c-BN(001) covered by Pt$_3$In was studied in DFT (r2SCAN), where its interface energy equals 4.31 J/m². Imma Zn2SnO4(101) [spinel (111)] on I41/amd YVO4(110) was studied in r2SCAN+rVV10, where its work of separation equals 0.77 J/m², its shortest distance across equals 1.89 Å and its interface dipole equals 0.30 eV.